a-GaZnO (Ga:Zn = 1:5), O atom (neighbours Ga at 1.88 Å (which has 4 O), Zn at 1.94 Å (4 O), Zn at 2.00 Å (4 O), Zn at 2.01 Å (4 O)), quenched sample no. 7, free of defects / DFT-r2SCAN (remark: not checked against measurements; a learned potential made the glass) / O 1s BE shift (initial state only) vs. mean O BE of the defect-free film 0.51 eV
fragmentation of adsorbed CHNH into CH and NH adspecies on Al-terminated Ni$_{2}$Al$_{3}$(10$\bar{1}$1) / harmonic transition-state theory on r²SCAN+rVV10//rev-vdW-DF2 (remark: the same calculation in rev-vdW-DF2 missed its lab check on barriers) / log10 of the forward rate constant in s⁻¹ at 200 °C -1.1 / log10 of the forward rate constant in s⁻¹ at 300 °C 1.5 / log10 of the forward rate constant in s⁻¹ at 400 °C 3.4 / log10 of the site-normalized backward rate constant in s⁻¹ at unit coverages, 300 °C -12.5
H/Ge(110) surface, H-covered everywhere but the reaction site, reaction GeCl2(g) → GeCl2* (addition to dangling bonds; the Ge atom bridges the two sites) at two bonded surface atoms (bare Ge and bare Ge), lateral cell area of 1.36 nm² / HSE06-D3(BJ)//r²SCAN+rVV10 (remark: r2SCAN+rVV10 missed its lab check on barriers; a barrierless path may exist; a lower path may exist) / energy barrier measured from the adsorbed state 0.19 eV / apparent barrier referenced to separated reactants -0.82 eV / E$_{a}$,rev 0.27 eV
reconstructed bare monoclinic HfO$_{2}$(001) with O then replaced by 2 Br at 0.9 per nm², recoil ejection of Hf from the surface, Hf kicked along the outward surface normal, bonded by 5 Hf-O and 1 Hf-Br bonds, 1.92 Å beneath the topmost atom, 1.06 nm² supercell, T = 0 K / r²SCAN molecular dynamics (remark: not checked against measurements; may be off, as the trajectory didn't conserve energy well; it probably has to squeeze past another atom; a weaker kick sends it skimming sideways, and might free it in the end; from the kinematics of one elastic head-on hit from behind, so not a sputtering threshold) / lowest helium ion kinetic energy that can impart the threshold recoil 170 eV / lowest neon ion kinetic energy that can impart the threshold recoil 39.9 eV / lowest argon ion kinetic energy that can impart the threshold recoil 24.4 eV / lowest krypton ion kinetic energy that can impart the threshold recoil 16.8 eV / lowest xenon ion kinetic energy that can impart the threshold recoil 14.9 eV / minimum electron kinetic energy needed to reach the recoil threshold 702 keV
gaseous SnMeI3, name: triiodo(methyl)tin / G0W0@ωB97X-D3(BJ)//ωB97X-D3(BJ) / binding energy of the occupied level numbered 1 from the HOMO, degenerate sets counted once 9.8 eV
titanium(IV) carbide (TiC) in Fm$\bar{3}$m, substitutional iron impurity at the titanium site (FeTi), element-rich limits at μ$_{i}$ = μ$_{i}$(pure element) or where a vacancy formation energy reaches zero, other compounds neglected / DFT-r2SCAN (remark: not checked against measurements) / Fe impurity formation energy in the Ti-rich limit, referenced to bulk Fe 2.59 eV / Fe impurity formation energy in the C-rich limit, referenced to bulk Fe 1.79 eV
InGaZnO$_{4}$ in a low-density amorphous state at 5.24 g/cm³, In atom (bonded to 4 O; 3.73 Å from the defect) at an O vacancy with one H 4.2 Å away (charge -1; as H on metal; the missing O was bonded to 2 In and 1 Zn; the metals nearest to the vacant site are In at 1.6 Å, In at 1.8 Å, Zn at 2.2 Å, Zn at 2.6 Å and In at 3.4 Å) / DFT-r2SCAN (remark: not checked against measurements; a learned potential made the glass; metals trap two of the electrons, and in HSE06 such forms are almost never as stable as charge +1; without the cell's charged background, about 0.2 eV higher per unit of positive charge; with the core hole its sign may differ) / In 1s BE shift (initial state only) vs. mean In BE of the defect-free film 0.30 eV / In 1s BE shift (initial state only, same atom, defective minus pristine) 0.13 eV
amorphous Si$_{30}$B$_{8}$O$_{72}$ (borosilicate glass, 4 B : 15 Si), reaction B-O + H2 → B-H + H-O of one molecule with one B-O bond, lowest obtained in a survey of bonds of the same type / rev-vdW-DF2 on r²SCAN+rVV10 geometries (remark: barely checked against measurements; the glass is a bond-switching model; probably about 0.2 eV too low, to judge by coupled cluster on molecules) / energy of the transition state with respect to the separated reactants (free molecule and glass) 1.76 eV
Nb self-adatom at a close-packed step on Nb(110) / transition-state theory on RPBE with PBEsol's prefactor (remark: the same calculation in r2SCAN+rVV10 missed its lab check on barriers; the slab's magnetism may be an artefact) / k$_{hop}$,down per path (T = 25 °C) 5.7e-14 s⁻¹ / k$_{hop}$,down per path (T = 100 °C) 8.2e-09 s⁻¹ / k$_{hop}$,down per path (T = 250 °C) 0.0061 s⁻¹ / k$_{hop}$,down per path (T = 400 °C) 11 s⁻¹
reaction of the silicon oxynitride model cluster Si(NH$_{2}$)$_{2}$(OH)-OSiH$_{3}$ with aqueous H$_{2}$F$_{3}$⁻ to break the Si–O bond, explicit solvation by 3 further H2O, 1 mol dm⁻³ etchant, by an associative mechanism / PBE0-D3(BJ)/SMD//B3LYP-D4 (remark: this method missed its lab check; the change with temperature is unreliable; probably overstates the barrier, as another protonated group would leave first) / common logarithm of the transition-state theory (TST) rate per bond per second in 1 molar etchant at 80 °C -0.1
Ga substituting for Hf near the a-HfO$_{2}$/a-InGa$_{3}$Zn$_{2}$O$_{8}$ interface, site in the amorphous HfO$_{2}$ film, 6.1 Å off interface 1, CN = 7 (O) / DFT-HSE06 (remark: one site in one model; includes a wider rearrangement of the stack; involves a charge at which the stack's own anions bond to each other; this method missed its lab check; includes rebonding) / offset ΔQ of the potential energy minima in the configuration coordinate diagram, +1/-1 15.4 amu^½ Å
clean bixbyite Y$_{2}$O$_{3}$(111), ligand transfer O* + BF3 → O-BF2* + F*, which hands F to a top Y atom (originally bonded to 5 O), A = 1.94 nm² per surface cell / transition-state theory on r²SCAN+rVV10 (remark: not checked against measurements; the ligand ends on another atom) / log10 of the kinetic constant in s⁻¹ for the adsorbed molecule passing over the barrier at 150 °C 8.0 / log10 of the kinetic constant in s⁻¹ for the adsorbed molecule passing over the barrier at 250 °C 9.1 / log10 of the kinetic constant in s⁻¹ for the adsorbed molecule passing over the barrier at 350 °C 9.9
2×2 Si(111) (adatoms plus rest atoms), clean, etch step F2(g) → 2 F (each on 1 Si) (F2 breaking its F-F bond), A = 1.54 nm² per surface cell / r²SCAN+rVV10 (remark: not checked against measurements) / reaction energy referenced to the separated reactants -9.60 eV
amorphous oxide with a metal composition of In:Ga:Zn = 2:1:3, Zn atom (bonded to 4 O; 3.75 Å from the defect) at interstitial H (charge +1; as a hydroxyl; nearest metals Zn at 2.3 Å, Zn at 2.5 Å, Zn at 2.5 Å, Zn at 2.6 Å and Ga at 2.8 Å) / LAK on r²SCAN geometries (remark: such values missed their lab check; a learned potential made the glass) / ⁶⁷Zn NQCC (C_Q) -18.5 MHz
tetragonal (P42/nmc) ZrO$_{2}$ doped with Mg on 3.12% of the cation sites, with compensating vacancies on 1.56% and uncompensated vacancies on 1.56% of the O sites, stress-free, Zr$_{31}$MgO$_{62}$ SQS supercell, one configuration / r²SCAN+rVV10 (remark: this method missed its lab check) / mean static relative permittivity at constant strain 44.6 / lowest principal static dielectric constant at constant strain 19.6 / intermediate principal value of the clamped static dielectric tensor 56.3 / highest principal component of the static clamped-strain permittivity 57.8
pristine rutile SnO$_{2}$(110) after substitution of 2 F for each of 0.8 O/nm², reaction O(surface) + F2(g) → 2 F(surface) + 1/2 O2(g), A = 1.29 nm² per surface cell / rev-vdW-DF2//r²SCAN+rVV10 (remark: not checked against measurements; sensitive to the slab's thickness) / mean reaction energy between zero coverage and this coverage -4.79 eV
pristine TiN(100) after an uptake of 16.8 O atoms nm⁻², recoil ejection of O from the surface, O sitting 3.24 Å below the top atom, 2-fold coordinated to substrate Ti, one run after a 10.56 eV kick straight out along the normal, lateral cell area 0.71 nm², 0 K / r²SCAN molecular dynamics / restoring force on O at 59.4 fs 0.26 eV/Å / restoring force on O at 74.39 fs -0.03 eV/Å / restoring force on O at 89.49 fs 0.00 eV/Å
hexagonal boron nitride, carbon–aluminum complex (CB–AlB), q = +1, C1, experimental lattice constants / RPBE / mean separation of the defect's carbon atom from 2 neighbouring nitrogen atoms 1.354 Å
first intermediate in the cleavage of the W–O bond of the WO$_{3}$ cluster model WO$_{2}$(OH)-OWO$_{2}$OH by H$_{2}$PO$_{4}$⁻ in water, 3 further explicit waters, etchant at 1 mol/L, a path on which the metal first binds the new group; at this point: with the bond whole and a new group other than water on the metal / ωB97M-V/SMD//B3LYP-D4 / Wiberg bond index of the W–O bond to the leaving group 0.39 / intrinsic atomic orbital (IAO) charge on the W center 2.06 e / q$_{IAO}$(leaving O) -0.85 e
alpha-aluminium oxide in R$\bar{3}$c, vacancy–lanthanum complex (VO–LaAl), overall spin moment 1 μB when the defect charge is -1, 0 μB when it is -2 / HSE06 + one-dimensional multiphonon theory (remark: the spin is unsure; depends on where the coupling is taken; such values missed their lab check badly, and real capture can be far faster) / direct NMP electron capture cross section, 300 K, charge state -1 1.6e-20 cm² / direct NMP electron capture cross section, 150 K, charge state -1 7.1e-22 cm² / direct NMP electron capture cross section, 450 K, charge state -1 1.1e-19 cm² / electron trapping coefficient at 300 K via direct multiphonon emission, trap charge state -1 prior to capture 3.1e-13 cm³/s / apparent activation energy for thermally activated electron capture, from σ$_{n}$(T) near 300 K, capture at charge -1 0.13 eV
aqueous cleavage of the Sn-O bond of Sn(CH3)2(OH)-OSn(OH)2CH3 (a cluster model of a tin-oxo resist) by H2O2 (keeping its O-O bond), with 3 extra explicit water molecules and 1 M etchant, route where the new group first attaches to the metal / PBE0-D3(BJ)/SMD//B3LYP-D4 (remark: this method missed its lab check; no saddle was found, so a constrained structure stands in for it; includes the metal's uptake of water; the metal may hold too few waters; forms with a further bridge, which can be much lower, were left out) / ΔG(isolated reactants → transition state 2) for cleavage of the Sn–O bond at 25 °C 13.0 kJ mol⁻¹
2H polytype of WSe$_{2}$ (P63/mmc) with bromine replacing 6.25% of the selenium (2.0×10²¹ dopant atoms per cm³), bulk layered structure, periodically repeated neutral impurities, r2SCAN+rVV10 lattice of the pure host, spin-orbit coupling not included / TASK on r²SCAN+rVV10 geometries (remark: not checked against measurements; the band is ill-defined at some k-points; the mass is rough, as the band is strongly mixed) / doped-to-undoped band velocity ratio at the Fermi surface, corrected for supercell band folding 0.83
bond scission of adsorbed CH$_{3}$CH that gives CH$_{3}$C* and H* on rhodium (100) / r²SCAN+rVV10//rev-vdW-DF2 (remark: not checked against measurements) / ΔE of reaction with adsorbates at infinite separation -0.86 eV
amorphous oxide with a metal composition of In:Ga:Zn = 1:4:1, Ga atom (bonded to 4 O; 3.33 Å from the defect) at interstitial H (charge -1; as a hydroxyl; nearest metals Ga at 2.4 Å, Ga at 2.5 Å, In at 2.5 Å, Ga at 3.3 Å and Ga at 3.5 Å) / LAK on r²SCAN geometries (remark: such values missed their lab check; a learned potential made the glass; the structure isn't a minimum in HSE06; metals trap two of the electrons, and in HSE06 such forms are almost never as stable as charge +1; includes a lasting rearrangement of the glass) / ⁷¹Ga quadrupolar coupling constant C_Q 19.4 MHz
Ge$_{4}$Se$_{3}$S in P$\bar{1}$, zinc interstitial (Zn$_\text{i}$), ordered alloy / r²SCAN+rVV10 with HSE06 band edges (remark: a further charge may be stable; a lower state may be missing) / highest stable defect charge state 2 e / minimum stable charge q$_{min}$ 0.00 e
wurtzite aluminium nitride, magnesium–gallium complex (MgAl–GaAl), charge 0, spin 1/2, about Cs symmetry, nucleus: Ga with 4 N at 1.92 to 1.96 Å, part of the defect, 1.96 Å from the atom with the most spin / DD-PBE0 on HSE06 geometries / ⁶⁹Ga quadrupole coupling constant 19.3 MHz / net spin within the atom's Voronoi cell -0.006 electrons
a 5-atom Zn cluster on Mo(110), with half a layer of O in threefold hollows (2×1), unreacted with the surface / DFT-PBEsol (remark: the same calculation in r2SCAN+rVV10 missed its lab check; a larger cell may hold a lower, longer shape; the flat form isn't level) / energy of the heaped or upright form relative to the flat-lying form 0.30 eV
NbC in Fm-3m, Ca on Nb's site / RPBE on r²SCAN geometries (remark: not checked against measurements; the ideal crystal is unstable in this method) / Ca impurity formation energy, referenced to bulk Ca and bulk Nb 2.30 eV
amorphous oxide with a metal composition of In:Ga:Zn = 2:3:1, O atom (bonded to 3 Ga; to 1 In and 3 Ga without the defect; 2.73 Å from the defect) at an O vacancy holding two H (charge +2; as one H on metal and a hydroxyl; the missing O was bonded to 1 In and 2 Ga; nearest metals Ga at 1.8 Å, In at 2.2 Å, Ga at 2.5 Å, Ga at 3.4 Å and Ga at 3.8 Å) / LAK on r²SCAN geometries (remark: such values missed their lab check; a learned potential made the glass) / ¹⁷O QCC (C_Q) -3.25 MHz
HF$_{2}$⁻-induced splitting of the Si–Si linkage in SiH$_{2}$(OH)-SiH$_{3}$ (a molecular model of silicon) in water with NH$_{4}$⁺ present, 3 extra explicit water molecules, etchant 1 M with components pre-complexed, second non-lowest alternative, associative route / ωB97M-V/C-PCM//B3LYP-D4 (remark: this method missed its lab check) / activation free energy at 25 °C (largest rise from the reactants or any earlier minimum) 78.9 kJ mol⁻¹
α-cristobalite SiO$_{2}$(101) slab with a surface concentration of 4.9 F atoms per nm², ligand transfer F* + SnCl2 → Cl* + SnFCl, which hands Cl to a top Si atom (originally bonded to 3 O and 1 F), A = 1.63 nm² per surface cell / RPBE//r²SCAN+rVV10 (remark: r2SCAN+rVV10 missed its lab check on barriers; a lower path may exist) / energy barrier from the adsorbed state 1.26 eV / energy of the TS referenced to the separated reactants 1.43 eV / activation energy of the reverse reaction, measured from the adsorbed products 0.55 eV / overall barrier height with desorption, max(E$_{j}$ − E$_{i}$) for state j after state i 1.43 eV
Tb-doped m-ZrO$_{2}$ (P21/c), 18.8 cat% Tb, with 4.69% compensating O vacancies, stress-free, Zr$_{26}$Tb$_{6}$O$_{61}$ SQS supercell, one configuration / r²SCAN+rVV10 (remark: not checked against measurements; the polar phase is strongly distorted; a more distorted form of the stress-free polar phase is lower) / energy difference from the polar Pca2_1 phase, E − E(Pca2_1) -6.0 meV per formula unit